Computed values

Formula  Space group  Functional  Electron hopping barrier [eV]
ThP2O7  P212121  r2SCAN meta-GGA  0.51